First-principles data

Calculations on a (0001) film of Ru (about 8 Å thick, with Fe for the outermost Ru) with GGA-PBEsol yield a mean nearest-neighbour (NN) spacing of 2.537 Å, an out-of-plane distance between the outermost atoms of 6.102 Å and a distance from a substituted site to the nearest host atom in the film of 2.537 Å.